Q: What does HSE06 give for a Zr$_{Hf}$-C$_{O}$ pair in monoclinic hafnium oxide [P2$_{1}$/c] (charge +3, spin 1/2, on the O site with 3 Hf at a mean 2.08 Å, about C1 symmetry, nucleus: Hf with 6 O at 2.03 to 2.28 Å and 1 C at 2.45 Å, 2.45 Å from the atom with the most spin) (remark: the isotropic part lacks core polarization)?
A: The principal ¹⁷⁷Hf hyperfine value (smallest in size) is 53.3 MHz, the principal ¹⁷⁷Hf hyperfine value (middle in size) is 53.6 MHz and the principal ¹⁷⁷Hf hyperfine value (largest in size) is 73.9 MHz.